Computed values

At the PBE+D3(BJ) level, S at the Se position (site 5 of 7) in Ta2W2Se7Te (P3m1) (site fraction 1/21) shows an electronic density of states near the Fermi level (within about 0.4 eV) of 0.372 states/eV per atom.
According to r²SCAN+SOC, face-centered cubic palladium(001) surface (7.8 Å thick layer) has an E_vac − EF of 5.06 eV. Measurements on Pd (Fm-3m) find a work function of 4.96 eV (298 K, photoelectric).
According to MACE-MPA-0 (machine-learned potential), MnFeNi2 (I-4m2) (remark: not the ground state) has a cell volume per atom of 11.6 Å³ per atom.
According to PBE0@PBE, a free-standing 2D crystal of indium monoselenide has a computed bandgap energy of 3.16 eV.
According to PBEsol, Sc4AlGa3O12 (R3) has a me* of 0.53 mₑ.
According to MACE-MPA-0+D3(BJ) (machine-learned potential), CdZnCl4 (C2/m) has a formation energy per atom of -1.28 eV/atom.
At the PBE level, Pt2GeSi(100) surface (Pmn2_1) (7.3 Å thick layer) shows a ⟨dNN⟩ of 2.426 Å, a slab thickness d between the centres of the outermost atoms of 5.891 Å and a minimum atomic pair distance r_min of 2.364 Å.
According to LDA, vanadium nitride (P6_3/mmc) has an electronic density of states near the Fermi level (within about 0.4 eV) of 0.441 states/eV per atom.
At the PBE level, diyttrium carbide electride(11-20) surface (3.6 Å thick layer) shows a ⟨dNN⟩ of 2.229 Å, a slab thickness d between the centres of the outermost atoms of 1.936 Å and a minimum atomic pair distance r_min of 2.229 Å.
According to revPBE, Nb4AlTe8(001) surface (F-43m) (11.2 Å thick layer) has an E_vac − EF of 4.65 eV.
According to PBE, neutral interstitial O in Mo6SbS8 (R-3) (vs. pure elements, 30 atoms/cell) (remark: doubtful: it includes the strain energy of another functional's geometry) has a defect formation energy of 0.00 eV.
According to PBEsol, MgCd2ZnCo2O6 (Cm) has an electronic density of states near the Fermi level (within about 0.4 eV) of 0.345 states/eV per atom, a spin polarization P close to the Fermi level of -86.96 % and a maximum local spin moment of 2.562 Bohr magnetons.
At the PBE+D3(BJ) level, the (001) surface of CdO (Fm-3m) (16.5 Å film) shows an electronic density of states near the Fermi level (within about 0.2 eV) of 0.044 states/eV per atom.
At the rVV10 level, a sheet of NbSe2 (P63/mmc) (1 layer) shows an electronic density of states near the Fermi level (within about 0.2 eV) of 0.909 states/eV per atom.
At the r2SCAN level, a neutral P-site vacancy in NbPS (Immm) (30-atom supercell) shows an electronic density of states near the Fermi level (within about 0.4 eV) of 0.433 states/eV per atom.
According to PBEsol, AlGa3Sb4 (P-43m) has a shear modulus (VRH average) of 30.58 GPa, a VRH-averaged elastic modulus E of 76.92 GPa, a mixing energy relative to GaSb and AlSb in the F-43m structure of 3.269 meV atom⁻¹, a Poisson's ratio (Hill) of 0.258, an empirically predicted hardness HV of 4.618 GPa and a longitudinal wave velocity of the polycrystalline aggregate of 4.235 km/s.